First-principles data

C54 titanium digermanide was studied in linear response in r2SCAN, where its EPC constant λ equals 0.30. hexagonal ZrP [P63/mmc] was studied in linear response in r2SCAN, where its EPC constant λ equals 0.25.